compound, space group, functional, density [g/cc], energy above the convex hull of competing phases [meV/atom], atomization energy per atom [eV atom⁻¹], total DOS at the Fermi energy [per eV per atom]
CaW4Ru45Os6, P3m1, r²SCAN, 13.85, 40, 6.52, 0.73